compound, symmetry, case, theory, result
Ba2HfMoO6, "P4/mmm, No. 123", -, DFT-r2SCAN, total magnetic moment per atom 0.00 μB per atom
YFe4Ge2, "P4_2/mnm, No. 136", ISPIN = 1, DFT-r2SCAN, cell volume per atom 13.7 Å³/atom
Cr3Co3GeAs2, P-62m, -, DFT-PBE, cell volume per atom 13.0 Å³/atom
LiTlCl2, "I4/mcm, No. 140", -, DFT-r2SCAN, computed E_g^dir 2.24 eV